When LaCdGa2Al4 (space group P4/mmm) is calculated with MACE-MPA-0 (machine-learned potential) (remark: doubtful: it relaxed to a cell whose proportions differ from the given one's by over 8%; without LO-TO splitting), the highest phonon wavenumber at q = 0 (without LO–TO splitting) is 269 cm^-1. When Sr2SO (space group Pmma) is calculated with DFT-r2SCAN, the theoretical E_gap is 1.77 eV. When Mn2B2Ga (space group Cmmm) is calculated with DFT (LDA), the magnetic moment is 0.00 μB per atom. We ran DFT-PBEsol on HfMoWN3 (space group Imm2) and found that its average volume per atom is 11.0 Å^3/atom. When ScLiO2 (space group P63/mmc) is calculated with SCAN, the mh* (harmonic average over directions) is 1.177 mₑ. We ran DFT-PBEsol on Si24H56BiI9N4 (space group P-1) and found that its theoretical E_gap is 2.17 eV. When CrGa (space group Pm-3m) is calculated with DFT-r2SCAN, the electronic DOS in a window of about ±0.4 eV centered on the Fermi energy is 0.357 states/eV per atom, the GH is 33.45 GPa, the Young's modulus (Voigt–Reuss–Hill average) is 90.02 GPa, the largest local magnetic moment (spin contribution) is 3.659 μB and the νH is 0.346. We ran RPA@r2SCAN on Tl2TeO4 (space group I4/mmm) (remark: doubtful: it includes the strain energy of another functional's geometry) and found that its E_f is -0.97 eV atom⁻¹.